Calculated properties

| Compound | Symmetry | System | Method | Remark | Result |
|---|---|---|---|---|---|
| Cu2O(111) slab with 2.4 HCl per nm² adsorbed on its originally bare surface | - | periodic surface cell, 1.24 nm² in area | r2SCAN+rVV10 | a rebuilt layer, which a real surface needn't reach; from a provisional projection | mean ICOHP per Cl–Cu bond, added Cl with 1 Cu neighbours -3.05 eV; mean chlorine–copper bond order (ICOBI) for added chlorine bound to 1 Cu 0.46 |
| interstitial O in amorphous InGaZnO4 | - | at a site where it rests at charge 0 as a peroxide ion, with O bonded to Ga at 1.88 Å, Zn at 2.07 Å, and O bonded to Zn at 2.00 Å, Zn at 2.22 Å, Fermi level at the conduction band minimum, against ½O2 | HSE06 (relaxed in HSE06) | a learned potential made the glass; not checked against measurements, and a related check on crystals missed; one site in one model; includes a lasting rearrangement of the glass | energy required to form the defect in charge state -2 -1.24 eV |
| interstitial hydrogen near the interface between amorphous Al2O3 and the underlying amorphous SiO2 | - | distance to interface 1 = 4.7 Å, in a-SiO2, CN(O) = 1 at q = +1, CN(Si) = 1 at q = -1 | HSE | one site in one model; the H stays a proton, with its electrons on the stack's own atoms; this method missed its lab check | one third of the trace of the 29Si hyperfine tensor A, atom with the most spin, charge state 0 -1100.3 MHz |
| diffusion of the substitutional Ag–V_Al complex along the [1-10]-axis Σ3 (112) symmetric tilt grain boundary of IrAl (CsCl type) | - | - | RPBE | not checked against measurements | ΔE_seg (reference: same defect in bulk IrAl, negative = segregation favored) -0.31 eV |
| OsSi (osmium silicide) | #221 | self-supporting film (orientation (110), thickness 3.95 nm), 19-atomic-layer film with current flowing along [1-10] at 300 K | RPBE on rescaled r2SCAN geometries | not checked against measurements | conductance per unit width in the ballistic limit (Fermi energy shifted by -0.2 eV) 23.2 G₀/nm; conductance per unit width in the ballistic limit (Fermi energy shifted by -0.1 eV) 21.9 G₀/nm; conductance per unit width in the ballistic limit (Fermi energy shifted by +0.1 eV) 19.3 G₀/nm; conductance per unit width in the ballistic limit (Fermi energy shifted by +0.2 eV) 20.1 G₀/nm |
| aqueous oxidation of the Si-Si bond of SiH(NH2)2-SiH3 (a cluster model of silicon-rich nitride) by H2O2 | - | microsolvated by 3 additional H2O, c(etchant) = 1 mol/L, oxidation in multiple steps | PBE0-D3(BJ)/SMD//B3LYP-D4 | this method missed its lab check; no saddle was found, so a constrained structure stands in for it | first transition-state free energy referenced to the reactants at infinite separation (silicon–oxygen bond formation, 25 °C) 54.5 kJ mol⁻¹ |
| C | #227 | sulfur–nitrogen complex (S_C–N_C), charge +2, spin 1/2, about C3v symmetry, nucleus: S with 3 C at 1.68 Å and 1 N at 1.98 Å, part of the defect, 1.98 Å from the atom with the most spin | r2SCAN on HSE06 geometries | the isotropic part lacks core polarization | isotropic hyperfine parameter a for ³³S 244 MHz; ³³S anisotropic hf interaction constant b (A_parallel = a_iso + 2b) 42.6 MHz |
| Mo | #229 | P substituting for Mo at a ⟨100⟩ edge dislocation, ⟨100⟩(011) slip system, dislocation line along ⟨011⟩, one defect every 8.9 Å along the dislocation | GGA-PBEsol | the same calculation in r2SCAN missed its lab check in other metals | defect–dislocation binding energy, positive for attraction 2.61 eV |
| 3C-SiC | - | boron–boron complex (B_C–B_C), 3C polytype, charge -1, spin 1/2, about C2v symmetry, nucleus: B with 4 Si at 1.92 to 1.97 Å, part of the defect and with the most spin, mean of 2 alike | HSE | - | CQ(¹¹B) 1.47 MHz; asymmetry parameter η 0.21; integrated spin magnetization in the atom's Voronoi volume 0.240 electrons; l = 0 projected spin population in the atom's PAW sphere 0.010 electrons; p contribution to the site's PAW-sphere spin magnetisation 0.140 electrons |
| reaction SiCl* + H* → HCl* + Si* on Si-terminated tetragonal WSi2(112) precovered with 14.5 O per nm² | - | slab area 1.24 × 10⁻¹⁴ cm² per cell | r2SCAN+rVV10//rev-vdW-DF2 | the same calculation in rev-vdW-DF2 missed its lab check on clean surfaces' barriers; the surface itself rearranges; the layer rearranges into a higher form than its reference, and a lower one may exist; the layer rearranges into a lower form than its reference; the layer has a lower arrangement that the search missed; the barrier may be too high, as the path starts above the reactants' lowest state; may include a further rebuilding of the surface | activation energy relative to the separately adsorbed reactants 3.06 eV |
| atomic Br adsorbed on Al-terminated D023-ZrAl3(110) | - | - | r2SCAN+rVV10//rev-vdW-DF2 | the same calculation in rev-vdW-DF2 missed its lab check on binding energies | ΔG of adsorption at 200 °C and a pressure of 10 Pa, harmonic adsorbate model -2.73 eV; ΔG of adsorption at 300 °C and a pressure of 10 Pa, harmonic adsorbate model -2.53 eV; ΔG of adsorption at 400 °C and a pressure of 10 Pa, harmonic adsorbate model -2.32 eV |
| interstitial Hf in amorphous Ta50C25N25 | - | relaxed from the largest voids, site-averaged | PBEsol on r2SCAN geometries | the same calculation in r2SCAN missed its lab check; a learned potential made the glass; some hops end in hardly any well; single hops understate the barrier to diffusion | single-hop diffusion barrier, easiest hop 2.50 eV; E_sol at the saddle point of the easiest hop, referenced to bulk Hf 1.07 eV |
| initially bare monoclinic HfO2(-111), then modified (added HF: 0.8 per nm²) | - | recoil ejection of HfF from the surface, kick along the outward normal to the group HfF as a whole with ligands that it shared with its neighbours, which has 6 Hf-O and 1 F-Hf bonds to the surface and whose Hf lies 1.71 Å below the highest atom, 1.31 nm² cell at 0 K, one trajectory after a recoil of 16.88 eV | r2SCAN molecular dynamics | may be off, as the trajectory didn't conserve energy well | increase in potential energy at t = 13.3 fs 1.82 eV; increase in potential energy at t = 26.8 fs 4.14 eV; increase in potential energy at t = 43.3 fs 6.57 eV; increase in potential energy at t = 62.8 fs 8.36 eV; increase in potential energy at t = 86.8 fs 8.83 eV; increase in potential energy at t = 119.8 fs 10.81 eV |
| antimony grain-boundary diffusion along the CSL Σ5 (310)[001] symmetric tilt boundary in face-centred cubic rhodium | - | - | GGA-PBEsol | the same calculation in r2SCAN missed its lab check | migration energy of the substitutional antimony–rhodium vacancy complex along [001] 1.44 eV; migration energy of the substitutional antimony–rhodium vacancy complex along [1-30] 1.46 eV; barrier to antimony migration by an interstitial or interstitialcy mechanism along [1-30] 0.69 eV |
| reaction Ni(Me-amd)2* + H* → Ni(Me-amd)* + HMe-amd* on Ni/Si-terminated NiSi(111) precovered with 2.6 H per nm² | - | 1.54 nm² cell, HMe-amd: N,N'-dimethylacetamidine, Me-amd: N,N'-dimethylacetamidinate | harmonic transition-state theory on r2SCAN+rVV10//rev-vdW-DF2 | the same calculation in rev-vdW-DF2 missed its lab check on clean surfaces' barriers; the layer rearranges into a higher form than its reference, and a lower one may exist; may be too fast, as any rise to the separated fragments isn't counted | log10 of the site-normalized forward rate constant in s⁻¹ at unit coverages, 200 °C 0.2; log10 of the site-normalized forward rate constant in s⁻¹ at unit coverages, 300 °C 2.5; log10 of the site-normalized forward rate constant in s⁻¹ at unit coverages, 400 °C 4.1 |
| OH-bearing a-SiO2 + 0.7 HCl(ads)/nm² in a rearranged geometry | - | periodic surface cell, 1.45 nm² in area | r2SCAN+rVV10 | a rebuilt layer, which a real surface needn't reach; one patch of a glass that a learned potential made | E_vac(modified) − E_vac(unmodified), each relative to the potential deep in the slab 0.35 eV |
| TaN (tantalum nitride) | #189 | boron in an interstitial position, metastable kick-out configuration, B on an N site with that N pushed out, coordinated by 1 N, N relaxed off-lattice, 0.29 Å from nearest ideal N site | r²SCAN | - | q_Bader(B) -0.61 e; Bader atomic volume of boron 9.0 Å^3 |
| first transition state in the aqueous cleavage of the Si-C bond of SiF3-CH2SiH3 (a cluster model of SiC or SiCO) by F⁻ with NH4⁺ | - | 3 further explicit waters, etchant at 1 mol/L, its parts already together, associative path; at this point: Si-F forms and Si-O forms | ωB97M-V/SMD//B3LYP-D4 | - | Wiberg bond order (WBO) of the silicon–carbon bond to the leaving group 0.77; charge of the central Si in Knizia's intrinsic atomic orbital scheme 1.93 e; IAO partial charge of the leaving carbon atom -1.14 e |
| zinc blende GaAs | #216 | vacancy–boron complex (V_As–B_Ga), spin magnetic moments of 1 and 0 μB in charge states 0 and -1, respectively, metastable in charge state 0 | r²SCAN | the same atoms are lower as another defect; a lower electronic state was found; the pair isn't bound at some charges; such values missed their lab check | E_rel (q = 0, from the q = -1 geometry) 0.32 eV; E_rel (q = -1, from the q = 0 geometry) 0.46 eV |
| dissociation of adsorbed SiHBr3 into SiHBr2* and Br* on Si-terminated Mo5Si3(110) | - | - | rev-vdW-DF2 | - | TS Br···Si distance (bond cleavage) 2.42 angstrom; TS imaginary mode frequency with a frozen slab (absolute value) 74 cm-1; net Bader charge of the adsorbate at the transition state -0.22 e; ZPE correction to Ea,fwd 0.01 eV |
| CH3NH* → CH3* + NH* on the Al/Cu-terminated θ-CuAl2(101) surface | - | - | rev-vdW-DF2 | this method missed its lab check | forward activation barrier from the adsorbed reactant 2.05 eV |
| germanium-doped Hf0.75Zr0.25O2 in the polar Pca2_1 phase, Ge on 3.12% of cation sites | - | zero stress, single Hf23Zr8GeO64 SQS, homogeneous polarization switching via the tetragonal phase | HSE06 on r2SCAN+rVV10 geometries | - | calculated bandgap energy (at the transition state) 6.01 eV |
| Ni3Si (nickel silicide) | #221 | vacancy-mediated calcium diffusion, replacing nickel, with a nickel-site vacancy as its partner | optB86b-vdW on r2SCAN geometries | not checked against measurements; the host rearranges differently round the pair and the lone vacancy; in the lowest pair an atom of Si has filled the Ni vacancy and left its own site empty | Eb(solute–vacancy), with Eb > 0 for attraction 1.24 eV |
| fluorinated (0001)-oriented alpha-phase Al2O3, fluorine areal density 15.3×10¹⁴ cm⁻² | - | ligand transfer F* + GaCl3 → Cl* + GaFCl2, which hands Cl to a top Al atom (originally bonded to 3 O and 3 F), periodic surface cell, 1.37 nm² in area | transition-state theory on RPBE//r2SCAN+rVV10 | r2SCAN+rVV10 missed its lab check on barriers; a surface atom is also pulled from its site | log10(rate/s⁻¹) per free site, from the gas at 1 Torr and 150 °C -27.6; log10(rate/s⁻¹) per free site, from the gas at 1 Torr and 250 °C -22.0; log10(rate/s⁻¹) per free site, from the gas at 1 Torr and 350 °C -18.2 |